Computed values

formula; space group; method; result
CuNiO2; No. 194; r2SCAN+U; "mean Cu Bader volume 13.6 Å3; mean Ni Bader volume 7.6 Å3; mean O Bader volume 10.4 Å3"
La2Ni4GeP3; No. 99; r²SCAN; "mean La Bader volume 19.8 Å3; mean Ni Bader volume 12.3 Å3; mean Ge Bader volume 17.4 Å3; mean P Bader volume 17.7 Å3"
LuB2C2; No. 127; r²SCAN; "mean Lu Bader volume 12.7 Å3; mean B Bader volume 3.5 Å3; mean C Bader volume 14.4 Å3"
C17H14AgClN2O5; No. 11; r2SCAN+rVV10; "mean Ag Bader volume 21.8 Å3; mean C Bader volume 10.9 Å3; mean O Bader volume 17.1 Å3; mean N Bader volume 12.6 Å3; mean H Bader volume 6.0 Å3; mean Cl Bader volume 5.5 Å3"
NiIr2Zn4; No. 139; r²SCAN; "mean Ni Bader volume 12.9 Å3; mean Ir Bader volume 19.7 Å3; mean Zn Bader volume 12.1 Å3"
Lu2Mn12P7; P-6; r²SCAN; "mean Lu Bader volume 13.6 Å3; mean Mn Bader volume 11.3 Å3; mean P Bader volume 18.0 Å3"
ScHf3Fe4; No. 166; r²SCAN; "mean Sc Bader volume 10.0 Å3; mean Hf Bader volume 13.7 Å3; mean Fe Bader volume 17.4 Å3"
Tm2OsB6; No. 55; r²SCAN; "mean Tm Bader volume 12.3 Å3; mean Os Bader volume 15.8 Å3; mean B Bader volume 8.8 Å3"